DFT results

formula  space group  case  method  remark  result
NdCuP2  #119  -  DFT (PBEsol)  -  density 6.314 g/cm³; mean distance to the nearest neighbour 2.431 Å; lattice constant a 3.926 Å; lattice constant c 9.204 Å; mean distance from the Nd site to its 12 nearest neighbours 3.001 Å
Ag3SF  R3  -  r²SCAN+D3(BJ)  -  calculated smallest direct gap 0.915 eV
MoGeO2  #166  -  HSE12s  -  mean Fermi velocity 7.298 10⁵ m/s
HfPt2O6  P-31m  -  DFT-LDA  -  calculated band gap 1.5 eV
ordered AgSe0.25S0.75  #6  -  PET-OMat-S (machine-learned potential)  doubtful: the cell and its end members may not have kept one structure  energy of mixing from AgSe and AgS in the C2/m structure 2.813 meV/atom
Al5P2AsN2  I-4m2  at 6 GPa  r²SCAN+D4  -  lowest optical phonon at the zone centre (negative if imaginary) 77.17 cm⁻¹; mean electronic relative permittivity 7.070; long-wavelength refractive index (mean over directions) 2.659; birefringence (extraordinary less ordinary index) 0.090
Hf3Ta2NbC6  #164  with the lattice vectors of Ti3Ta2NbC6  DFT-LDA  -  density of states within about 0.4 eV of the Fermi level 0.258 states/eV per atom
W2Ru  #65  -  r2SCAN meta-GGA  -  density of states within about 0.2 eV of the Fermi level 0.748 states/eV per atom; Drude plasma energy (mean over directions) 4.402 eV; resistivity times mean free path, ρλ (mean over directions) 10.96 10⁻¹⁶ Ω m²
AlNbO4  #216  -  MACE-MPA-0 (machine-learned potential)  -  bulk modulus 81 GPa
Tl3NbO4  #44  -  MACE-MPA-0 (machine-learned potential)  without LO-TO splitting  highest zone-center phonon 750 cm⁻¹
Ti2VSi3  Amm2  at 8 GPa  HISS  -  volume 13 Å³ per atom
HfGeN2O  I4mm  -  DFT (PBEsol)  -  lowest optical phonon at the zone centre (negative if imaginary) 143.4 cm⁻¹
ordered Mg0.4Zn0.6O  #44  -  DFT (PBEsol)  -  transverse speed of sound in a polycrystal 3.024 km/s; elastic Debye temperature 444.9 K
Cs2SnSe3  Cmcm  -  HSE06 hybrid DFT  -  calculated smallest direct gap 1.400 eV
ordered Ge0.5Si2.5C  #25  -  r2SCAN meta-GGA  -  volume 15 Å³ per atom
SrCuAsF  #129  applied [100]–[001] shear of +3.38%  DFT (PBEsol)  -  lowest optical phonon at the zone centre (negative if imaginary) 58.25 cm⁻¹